ωB97M-V//ωB97X-D3(BJ) run on gaseous NbFCl3, name: trichlorofluoroniobium finished: niobium 4d content of the orbital vacated by vertical electron removal = 64 %, chlorine 3p content of the orbital vacated by vertical electron removal = 25 %, portion of the vertically ionised orbital falling outside the shells occupied in the free atoms = 6 %, RMS radius of the vertically ionized orbital = 1.6 Å
ωB97M-V//ωB97X-D3(BJ) run on gaseous Nb(SH)4, name: tetrakis(sulfanyl)niobium finished: niobium 4d content of the orbital vacated by vertical electron removal = 81 %, hydrogen 1s content of the orbital vacated by vertical electron removal = 8 %, sulfur 3p content of the orbital vacated by vertical electron removal = 6 %, RMS radius of the vertically ionized orbital = 1.6 Å
ωB97M-V//ωB97X-D3(BJ) run on gaseous NbOBr, name: bromooxoniobium finished: niobium 4d content of the orbital vacated by vertical electron removal = 83 %, bromine 4p content of the orbital vacated by vertical electron removal = 10 %, portion of the vertically ionised orbital falling outside the shells occupied in the free atoms = 5 %, RMS radius of the vertically ionized orbital = 1.4 Å
ωB97M-V//ωB97X-D3(BJ) run on gaseous Nb(O)Me, name: methyloxoniobium finished: niobium 4d content of the orbital vacated by vertical electron removal = 47 %, niobium 5s content of the orbital vacated by vertical electron removal = 41 %, portion of the vertically ionised orbital falling outside the shells occupied in the free atoms = 6 %, RMS radius of the vertically ionized orbital = 1.7 Å